Computed values

Compound  Symmetry  Method  Remark  Formation energy [eV/atom]  experimental value
Ti3Ru  P4/mmm  MACE-MPA-0 (machine-learned potential)  -  -0.37  -
Cd3Mg3Se5Te  P3m1  MACE-MPA-0 (machine-learned potential)  -  -0.91  -
C4Ti4V3Zr  R3m  SG4  -  -0.57  -
CuNiSn  P4/nmm  r2SCAN meta-GGA  -  -0.04  -
BiCuLi2  F-43m  DFT (PBEsol)  -  -0.31  -
Cu3Pt2Y  Imm2  MACE-MPA-0 (machine-learned potential)  -  -0.56  -
AsAu2Cs3PRb  Pm  DFT (PBEsol)  -  -0.47  -
Cu2In2SSe4Zn  Cm  DFT (PBEsol)  -  -0.47  -
Sc2TiAlN  P4/mmm  HSE06 hybrid DFT  doubtful: it includes the strain energy of another functional's geometry  -1.07  -
I4RbSTa  C2  DFT-LDA  -  -1.14  -
Al3As2Sb  I-4m2  DFT (PBEsol)  -  -0.30  -
AlMg3Y4  P4/mmm  DFT-LDA  -  -0.20  -
Mg2LiCuV2O8  Amm2  r2SCAN meta-GGA  -  -2.51  -
GaLaPdSn  R3m  HSE06 hybrid DFT  doubtful: it includes the strain energy of another functional's geometry  -0.90  -
OS5SbScZn2  P1  r2SCAN meta-GGA  -  -1.04  -
Al3IrNiZnZr3  P-6  PET-OMat-S (machine-learned potential)  doubtful: it relaxed to a cell whose proportions differ from the given one's by over 8%  -0.69  -
AuMoTi2  P4/mmm  vdW-DF-cx  -  -0.38  -
Pb5S4Se  R3m  DFT-LDA  -  -0.44  -
Ge4Si5Sn  Imm2  r2SCAN meta-GGA  -  0.06  -
spinel CdGa2O4  Fd-3m  r2SCAN meta-GGA  -  -1.88  formation enthalpy = -1355 kJ/mol, or -2.0064 eV/atom (298 K)
LaPdCuZn  R3m  RPA@r2SCAN  -  -0.48  -
MoP4Re2Ta  P3m1  mBEEF  -  -0.34  -
Al4Ge4Sc3Y  Cm  r2SCAN-L  -  -0.61  -
HfSSe  P-3m1  rVV10  -  -1.49  -
Y2CuPd  Fm-3m  DFT (PBEsol)  -  -0.54  -
Mg4Rh3Ir  R-3m  optB88-vdW  -  -0.48  -
Cu4Ga2Ni5Pt  C2/m  MACE-MPA-0 (machine-learned potential)  -  -0.19  -
NP2W3  R32  DFT (PBEsol)  -  -0.19  -
CuNa2O2Rb  I4/mmm  SevenNet-l3i5 (machine-learned potential)  -  -1.12  -
Si4Ti3Zr  Pm  optB88-vdW  -  -0.72  -
AuCl2CuS4  C2  r2SCAN+D3(BJ)  -  -0.31  -
Au2CuSbSe4  I-4  DFT-LDA  doubtful: it includes the strain energy of another functional's geometry  0.03  -